First-principles data

Cu2CdZrO4 (P2/c) was studied in r2SCAN, where its B0 equals 125 GPa. Tl4Al2SiTe2S5 (P-1) was studied in r2SCAN+rVV10, where its B0 equals 24 GPa. Tl2Pb2Te3 (R-3m) was studied in r2SCAN, where its B0 equals 26 GPa. PtAl (P63/mmc) was studied in r2SCAN, where its B0 equals 160 GPa. Sr2BiAlO6 (P21/c) was studied in r2SCAN+rVV10, where its B0 equals 157 GPa. ZrGe (Cmcm) was studied in r2SCAN, where its B0 equals 131 GPa. Within r2SCAN, MgPtSn (F-43m) is found to have a B0 of 103 GPa. Within r2SCAN, WCoP (Pnma) is found to have a B0 of 291 GPa. Within r2SCAN+rVV10, NaBa7Bi3Te3 (R3) is found to have a B0 of 27 GPa. Within r2SCAN+rVV10, K9Hg5TlTe5 (P42/m) is found to have a B0 of 20 GPa. RbAlTiO4 (P63) was studied in r2SCAN+rVV10, where its B0 equals 50 GPa. Tl2Bi3Te5 (R-3m) was studied in r2SCAN, where its B0 equals 32 GPa. Within r2SCAN, Ta3Co4Be7B (Fm-3m) is found to have a B0 of 217 GPa. Within r2SCAN, SrAg6As2 (P4/mmm) is found to have a B0 of 73 GPa. Within r2SCAN, Y4Hf5N10 (Cm) is found to have a B0 of 198 GPa. Within r2SCAN, LaCoN (P42/mmc) is found to have a B0 of 130 GPa.